## RuPt15Si8 [F-43m], dilute Ru solute
DFT (r2SCAN) results
enthalpy of solution of the dopant: -0.75 eV
dopant solution energy at the solubility limit: -0.32 eV
impurity relaxation volume Ω_rel: -2.1 Å³
vacancy–solute binding energy Eb: -0.23 eV

## Y3Bi8ScTa4O28 [P2/m]
r2SCANh results
formation energy: -2.45 eV/atom

## tetragonal Zr3TiO8 [I-42m]
DFT (r2SCAN) results
contribution of {001} to the surface area of the equilibrium crystal shape (ECS): 8.3 %

## AgHg3Cd8Se12 [P1]
r2SCANh results
calculated density: 6.19 g/cm3
E_compound − E_competing phases: 37 meV atom⁻¹

## Ba3InAs3 [Pnma]
r2SCAN+rVV10 results
shear modulus: 20 GPa
elastic modulus (E): 50 GPa

## tetragonal Ra3Zr2O7 [I4/mmm]
DFT (r2SCAN) results
K0: 120 GPa

## monoclinic FeSbSe [P2_1/c]
r2SCAN+rVV10 results
mean atomic volume: 17.8 A^3/atom

## (100) monoclinic Bi3SbS6 surface [P2_1/m]
r2SCAN+D4 results
surface energy γ: 0.25 J/m2

## hexagonal LaAu3 [P6_3/mmc]
DFT (r2SCAN) results
calculated density: 13.35 g/cm3
cohesive energy per atom: 4.29 eV/atom
DOS(EF): 0.36 per eV per atom

## HfTaN2 [Pbcm], interstitial Se
DFT (r2SCAN) results
change in total cell magnetisation on addition of one selenium atom: 0.00 μ_B

## KP3O8 [P-3]
DFT (r2SCAN) results
K0: 46 GPa

## (110) orthorhombic NaLuCl4 surface [Pbcn]
DFT (r2SCAN) results
surface energy γ: 0.11 J/m2

## tetragonal HfNi15Sn4 [P4/mmm]
DFT (r2SCAN) results
net magnetization: 0.00 μB per atom

## tetragonal Ce2ZnSb4 [P-4m2]
r2SCAN+rVV10 results
remark: the magnetic order is undecided
net magnetization: 0.27 μB per atom

## rhombohedral LaCuO3
r2SCAN+U results
calculated density: 7.21 g/cm3
E_compound − E_competing phases: 14 meV atom⁻¹

## (10-11) trigonal Sr3MgTa2O9 surface [P-3m1]
DFT (r2SCAN) results
surface energy γ: 1.34 J/m2

## (103) tetragonal Lu2Ni4SiP3 surface [P4mm]
DFT (r2SCAN) results
H adsorption energy (r2SCAN): -0.44 eV
S adsorption energy (r2SCAN): -2.468 eV
E_ads(H) − E_ads(S) (r2SCAN): 2.03 eV

## monoclinic Tl2TeS4 [C2/m]
r2SCAN+rVV10, without spin-orbit coupling, at 300 K results
conduction-band density of states effective mass: 0.64 m0
DOS effective mass md* for holes: 1.48 m0

## LaLu31O32(O2)16 [Cm]
DFT (r2SCAN) results
net magnetization: 0.00 μB per atom

## CdSbO2F [P21/m]
hybrid DFT (HSE06) results
theoretical direct band gap: 3.34 eV
theoretical Eg (with SOC): 3.25 eV

## tetragonal Zn2InPN4 [I-4]
HSE06 with spin-orbit coupling where it matters, over all directions results
me*: 0.29 m0

## AgGaTeSe [I212121], (011) surface
r2SCAN+rVV10 results
surface energy γ: 0.42 J/m2

## monoclinic Hf15PdSi16 [Cm]
DFT (r2SCAN) results
net magnetization: 0.00 μB per atom

## monoclinic Ga4SnS7 [Pc]
DFT (r2SCAN) results
calculated density: 3.66 g/cm3
E_compound − E_competing phases: -12 meV atom⁻¹
cohesive energy per atom: 3.70 eV/atom
experimental value: density = 3.757 g/cm³ (monoclinic, calculated from X-ray cell)